First-principles data

ordered Al<sub>0.5</sub>Ga<sub>1.5</sub>O<sub>3</sub> (Cm); DFT-PBEsol; energy relative to the composition-weighted average of Ga<sub>2</sub>O<sub>3</sub> and Al<sub>2</sub>O<sub>3</sub> in their C2/m forms: -3.952 meV atom⁻¹
monoclinic AlGaO<sub>3</sub> (C2/m); PET-OMAD-S (machine-learned potential); energy relative to the composition-weighted average of Ga<sub>2</sub>O<sub>3</sub> and Al<sub>2</sub>O<sub>3</sub> in their C2/m forms: 24.74 meV atom⁻¹